r2SCAN+D3(BJ)+SOC gives a S dopant on a Br site in Br1 I1 Sc1 in P2_1/m (1 in 8) an average DOS within approximately ±0.4 eV of the Fermi level of 0.676 states/eV per atom.

r2SCAN+SOC gives Ga substituting for Ti in Ti4Co7Ge6 in Im-3m (1 in 8) an average DOS within approximately ±0.4 eV of the Fermi level of 0.697 states/eV per atom.

LDA gives a neutral Au-on-Mg antisite defect in Ag1 Au2 Mg2 in P4/mbm (30-atom cell) an average DOS within approximately ±0.4 eV of the Fermi level of 0.294 states/eV per atom.

HSE12 gives a neutral W-site vacancy (next to 9 Nb and 5 W) in Nb4 W3 in P1 (35-atom cell) an average DOS within approximately ±0.4 eV of the Fermi level of 0.638 states/eV per atom.